DFT results

We ran RPBE on Co substituting for Al at the Σ3 (112)[1-10] symmetric tilt grain boundary in IrAl with the CsCl structure (one solute atom per 0.88 nm²) (remark: not checked against measurements) and found that its solute segregation energy to the energetically preferred site from a substitutional site in bulk IrAl (negative if bound) is -0.13 eV.